DFT results

compound  case  method  remark  result
amorphous SiO₂ with 4.1 OH per nm² after the reaction O-H* + Mo(PhEt)2 → O-Mo(PhEt)(PhEt·H)*  reaction Mo(PhEt)(PhEt·H)* + H2 → MoH(PhEt)(PhEt·H)* + H* (with that H on an atom that held the fragment, and then MoC16H22 leaves to the gas), at a gas pressure of 10 Pa, in a 1.45 nm² simulation cell  transition-state theory on rev-vdW-DF2//r2SCAN+rVV10  not checked against measurements; one patch of a glass that a learned potential made; the precursor's own reaction is doubtful; the slab has a lower form  Arrhenius activation energy for desorption of the gaseous product at 250 °C 1.17 eV; lg(k_des/s⁻¹) for gaseous product desorption, T = 250 °C 8.6
bare TiN(100) slab  reaction MoO2Cl2 → MoO2Cl* + Cl* at a full inhibitor layer of benzaldehyde (bound by benzaldehyde → benzaldehyde*; 2.2 per nm²), at a gas pressure of 10 Pa, in a 1.78 nm² simulation cell  transition-state theory on optB88-vdW//r2SCAN+rVV10  not checked against measurements; from a constrained structure, not a true saddle; the inhibitors move aside, over an unknown barrier; with estimated vibrations  base-10 logarithm of the reactive sticking coefficient, 400 °C 0.0